| Crystal | Symmetry | Case | Functional | Energy relative to the unstrained cell [meV/atom] | Uniaxial stress, positive in tension [GPa] |
|---|---|---|---|---|---|
| ZnSe (zinc selenide) | P6$_{3}$mc, #186 | uniaxial [11-20] strain of -1.6% | DFT (PBEsol) | 1.456 | -1.289 |
| CrSi | P213 | -4.5% uniaxial strain along [110] | MACE-MPA-0 (machine-learned potential) | 19.71 | -10.54 |